Calculated properties

* RbKLiTiOF<sub>5</sub> [No. 44]: SCAN (remark: doubtful: it includes the strain energy of another functional's geometry) formation energy -3.35 eV per atom
* Ag2HgSnTeSe3 [Cm]: r2SCAN formation energy -0.26 eV per atom
* Zr<sub>3</sub>TiSe<sub>8</sub> [No. 8]: MACE-MPA-0 (machine-learned potential) formation energy -1.18 eV per atom
* Hf<sub>2</sub>GeAs<sub>3</sub> [No. 115]: HSE06 (remark: doubtful: it includes the strain energy of another functional's geometry) formation energy -0.82 eV per atom
* Hf<sub>3</sub>VAl<sub>2</sub>C<sub>2</sub> [No. 156]: OFR2 formation energy -0.68 eV per atom
* Ta2Nb5 [I4/mmm]: r2SCAN formation energy 0.00 eV per atom
* Mg2Cu2Al [Immm]: vdW-DF-C09 (remark: doubtful: it includes the strain energy of another functional's geometry) formation energy -0.13 eV per atom
* Hf<sub>3</sub>C<sub>2</sub>N [No. 139]: optB88-vdW formation energy -1.52 eV per atom